formula	space group	functional	computed band-gap energy [eV]
CaMgMo2O8	C2/m	HSE06	5.8
ZrMgN2	P3m1, #156	HSE06	3.3